Computed values

Within DFT-r2SCAN, tetragonal Ca2Cu4SnSb3 (P-4m2) is found to have an average interband ε₂ between 800 and 2500 nm of 18. tetragonal Hf2Ir (I4/mcm) was studied in DFT-r2SCAN, where its average interband ε₂ between 800 and 2500 nm equals 44. rhombohedral Ba2Pd2Cu15 (R-3m) was studied in DFT-r2SCAN, where its average interband ε₂ between 800 and 2500 nm equals 42. tetragonal BaCd2Ge2 (I4/mmm) was studied in DFT-r2SCAN, where its average interband ε₂ between 800 and 2500 nm equals 21. LaRu2C2 (Fddd) was studied in DFT-r2SCAN, where its average interband ε₂ between 800 and 2500 nm equals 16. rhombohedral Na2Pt3In (R-3m) was studied in DFT-r2SCAN, where its average interband ε₂ between 800 and 2500 nm equals 31. Within DFT-r2SCAN, orthorhombic ScRhPdPt (Pmmm) is found to have an average interband ε₂ between 800 and 2500 nm of 36. Within DFT-r2SCAN, Ti2TaZn (P4/mmm) is found to have an average interband ε₂ between 800 and 2500 nm of 36. Pd2Cu2Au7 (Immm) was studied in DFT-r2SCAN, where its average interband ε₂ between 800 and 2500 nm equals 20. Within DFT-r2SCAN, orthorhombic Sc3Co2Ge7 (Cmmm) is found to have an average interband ε₂ between 800 and 2500 nm of 31. monoclinic La4Pd2Sn5 (C2/m) was studied in DFT-r2SCAN, where its average interband ε₂ between 800 and 2500 nm equals 26. Within DFT-r2SCAN, YCo4Si6 (I-42m) is found to have an average interband ε₂ between 800 and 2500 nm of 14. Within DFT-r2SCAN, orthorhombic HfNb2As (Cmcm) is found to have an average interband ε₂ between 800 and 2500 nm of 31. Within DFT-r2SCAN, Ba4Pt2Ag5 (P2/m) is found to have an average interband ε₂ between 800 and 2500 nm of 23. Within r2SCAN+rVV10, rhombohedral Ca2LaZn2Ge2 (R-3m) is found to have an average interband ε₂ between 800 and 2500 nm of 21. hexagonal Nb4CuGaC2 (P-6m2) was studied in DFT-r2SCAN, where its average interband ε₂ between 800 and 2500 nm equals 44. Within DFT-r2SCAN, tetragonal MoPd5Cu4 (P4/mmm) is found to have an average interband ε₂ between 800 and 2500 nm of 50. tetragonal SrPtSnGe2 (I4mm) was studied in DFT-r2SCAN, where its average interband ε₂ between 800 and 2500 nm equals 26. TaVW (Imma) was studied in DFT-r2SCAN, where its average interband ε₂ between 800 and 2500 nm equals 25. Within DFT-r2SCAN, tetragonal CuAu6Al (I4/mmm) is found to have an average interband ε₂ between 800 and 2500 nm of 40. rhombohedral Ba2PdZnAl6 (R-3m) was studied in DFT-r2SCAN, where its average interband ε₂ between 800 and 2500 nm equals 29. orthorhombic Ta5VW6 (Immm) was studied in DFT-r2SCAN, where its average interband ε₂ between 800 and 2500 nm equals 22. Within DFT-r2SCAN, tetragonal SrAlSi (I41md) is found to have an average interband ε₂ between 800 and 2500 nm of 11. tetragonal HfCo2P2 (I4/mmm) was studied in DFT-r2SCAN, where its average interband ε₂ between 800 and 2500 nm equals 39. Within DFT-r2SCAN, hexagonal CaRh4B (P6/mmm) is found to have an average interband ε₂ between 800 and 2500 nm of 48. Within DFT-r2SCAN, orthorhombic IrPdGe2 (Pmc21) is found to have an average interband ε₂ between 800 and 2500 nm of 23. monoclinic NbWSi4 (C2/m) was studied in DFT-r2SCAN, where its average interband ε₂ between 800 and 2500 nm equals 14. Within DFT-r2SCAN, Nb2Co2Ga (Immm) is found to have an average interband ε₂ between 800 and 2500 nm of 45. Within DFT-r2SCAN, triclinic Pd5Cu2Ag2 (P-1) is found to have an average interband ε₂ between 800 and 2500 nm of 42. Sc4NiAg3 (P4/mmm) was studied in DFT-r2SCAN, where its average interband ε₂ between 800 and 2500 nm equals 13. cubic LiPdAl2 (Fm-3m) was studied in DFT-r2SCAN, where its average interband ε₂ between 800 and 2500 nm equals 6.8. monoclinic CaRuSi2 (P21/m) was studied in DFT-r2SCAN, where its average interband ε₂ between 800 and 2500 nm equals 20.